O5 Sb1 Ta1 [Pmmm] / MACE-MPA-0+D3(BJ) (machine-learned potential) / average volume per atom: 14 Å³ per atom
Ca1 Cd1 O3 Zn1 [P3m1], (0001) biaxial strain, ε = -1.5% / DFT (PBEsol) / average volume per atom: 15 Å³ per atom